DFT results

- CaSn2O4 [No. 74], holes: HSE06 + SOC Seebeck coefficient at 300 K and a carrier concentration of 1e+18 cm⁻³ 543 μV K⁻¹, Seebeck coefficient at 300 K and a carrier concentration of 1e+19 cm⁻³ 346 μV K⁻¹, Seebeck coefficient at 300 K and a carrier concentration of 1e+20 cm⁻³ 166 μV K⁻¹, Seebeck coefficient at 300 K and a carrier concentration of 1e+21 cm⁻³ 54 μV K⁻¹
- Ag3Cu3P2S8 [No. 1]: HSE06 high-frequency dielectric constant 6.47, refractive index 2.54, birefringence Δn 0.065, below-gap reflectance 0.190, high-frequency polarizability α_∞ 47.3 Å³ per formula unit
- ScSeS [No. 12], holes: HSE06 + SOC Seebeck coefficient at 300 K and a carrier concentration of 1e+18 cm⁻³ 490 μV K⁻¹, Seebeck coefficient at 300 K and a carrier concentration of 1e+19 cm⁻³ 301 μV K⁻¹, Seebeck coefficient at 300 K and a carrier concentration of 1e+20 cm⁻³ 165 μV K⁻¹, Seebeck coefficient at 300 K and a carrier concentration of 1e+21 cm⁻³ 85 μV K⁻¹
- Na2PtH4 [No. 139]: r2SCAN rms atomic displacement of sodium per Cartesian direction at 0 K 0.072 angstrom, rms atomic displacement of platinum per Cartesian direction at 0 K 0.038 angstrom, rms atomic displacement of hydrogen per Cartesian direction at 0 K 0.148 angstrom